DFT results

- the gas-phase dissociative electron attachment e⁻ + InMeBr2 → InBr2 + CH3⁻: B2GP-PLYP-D3(BJ)//ωB97X-D3(BJ) (remark: not checked against measurements) thermodynamic threshold (T = 0 K) 2.57 eV
- gas-phase dissociative electron attachment e⁻ + Ga(MeCp)Me → Ga(MeCp) + CH3⁻: B2GP-PLYP-D3(BJ)//ωB97X-D3(BJ) (remark: not checked against measurements) thermodynamic threshold (T = 0 K) 0.32 eV
- ionizing collision of an electron with a free SeO2Cl molecule producing SeOCl + O⁺ + 2e: ωB97M-V//ωB97X-D3(BJ) (remark: not checked against measurements) thermodynamic threshold (T = 0 K) 16.07 eV
- the gas-phase dissociative electron attachment e⁻ + Ta(NEt)Cl3 → TaCl3 + NEt⁻: ωB97M-V//ωB97X-D3(BJ) (remark: not checked against measurements; a ground state's spin is unsure; spin-contaminated) thermodynamic threshold (T = 0 K) 5.72 eV
- dissociative electron attachment to gas-phase CH2ClBr yielding Cl⁻ and CH2Br: CCSD(T)//ωB97X-D3(BJ) (remark: not checked against measurements) thermodynamic threshold (T = 0 K) -0.19 eV
- gas-phase dissociative ionization e⁻ + Cu(acac)(C2H4) → Cu(C2H4)⁺ + acac + 2 e⁻, acac: acetylacetonato: PBE0-D3(BJ)//ωB97X-D3(BJ) (remark: not checked against measurements) thermodynamic threshold (T = 0 K) 10.59 eV
- the gas-phase dissociative ionization e⁻ + Zr(OMe)3(SMe) → Zr(OMe)2(SMe) + OCH3⁺ (rearranged) + 2 e⁻: B2GP-PLYP-D3(BJ)//ωB97X-D3(BJ) (remark: not checked against measurements) thermodynamic threshold (T = 0 K) 12.18 eV
- Cl⁻ formation from gaseous PtOCl2 by electron-induced ion-pair dissociation, leaving PtOCl⁺: ωB97M-V//ωB97X-D3(BJ) (remark: not checked against measurements; a ground state's spin is unsure) thermodynamic threshold (T = 0 K) 9.02 eV